Calculated properties

According to MS-B86bl, Mg3BeSe4 in #121 has an electron effective mass of 0.22 electron masses. At the MS0 level, PbPdF6 in #166 shows an electron effective mass of 0.69 electron masses.